Simulation summary

Calculations on the Rb–Ba pair (neutral atoms, isolated) (state: lowest found, energy reference: free atoms) with scalar-relativistic PBE0 (remark: not checked against measurements) yield an interaction energy (1.4 Å apart) of 68.76 eV, an interaction energy (1.5 Å apart) of 49.92 eV, an interaction energy (1.6 Å apart) of 36.26 eV, an interaction energy (1.8 Å apart) of 19.57 eV, an interaction energy (2 Å apart) of 10.86 eV and an interaction energy (2.2 Å apart) of 6.071 eV.

With LAK + defect scattering theory, we obtain for substitutional Hf (Hf_Cu) in the off-centre configuration in Al₂Cu (I4/mcm, #140) (remark: not checked against measurements; a host atom left its site as it relaxed; may depend on the cell's size) a residual resistivity in the dilute limit (averaged over directions) of 15.2 μΩ cm per at.%.